First-principles data

1. Al2NP (R3m), under biaxial strain of +1.6% in the (10-10) plane: AK13 strong optical absorption onset E_onset at 10 μm⁻¹ 3.541 eV, 589 nm reflectivity 20.04 %, refractive index at a wavelength of 589 nm 2.621, extinction coefficient κ (λ = 589 nm) 0.013, refractive index at a wavelength of 193 nm 2.606, extinction coefficient κ (λ = 193 nm) 2.211
2. La2MoO6 (I-42m), at p = 12 GPa: r²SCANh strong optical absorption onset E_onset at 10 μm⁻¹ 5.298 eV, 589 nm reflectivity 12.57 %, refractive index at a wavelength of 589 nm 2.099, extinction coefficient κ (λ = 589 nm) 0.000, refractive index at a wavelength of 193 nm 2.103, extinction coefficient κ (λ = 193 nm) 0.689